Calculated properties

DFT-r2SCAN gives the point defect Tiᵢ in YAG (Al₅O₁₂Y₃) (Ia3̄d, cubic) (remark: the spin is unsure; a lower state may be missing) a local moment on the Ti atom (charge +2, in its PAW sphere) of 1.48 μB, a local moment on the Ti atom (charge +1, in its PAW sphere) of 1.71 μB and a local moment on the Ti atom (charge 0, in its PAW sphere) of 1.62 μB.